According to LDA, a (110) slab of Fe₂CoNi (No. 123) (film thickness 6.0 Å) has a mean density of states in a window of roughly ±0.2 eV centred on EF of 1.040 states/eV per atom, a spin polarisation near the Fermi level of -66.34 % and a maximum spin magnetic moment on a single atom of 2.701 μ_B.
At the PBEsol level, a (112̄0) slab of Ge₃SSeTe (No. 156) (film thickness 5.9 Å) shows an avg. NN distance rNN of 2.479 Å, a vertical distance between the film's topmost and bottommost nuclei of 4.124 Å and a minimum distance between any two atoms of 2.228 Å.
According to PET-MAD-S 1.6 (machine-learned potential), a (112̄0) slab of CuInO₂ (No. 160) (film thickness 3.5 Å) has a surface energy σ of 0.7 J m-2.
At the B3LYP level, PbGe₃Se₄ (No. 139) (remark: doubtful: it includes the strain energy of another functional's geometry) shows a ΔE_mix vs. I4/mmm PbSe and I4/mmm GeSe of 9.466 meV/atom.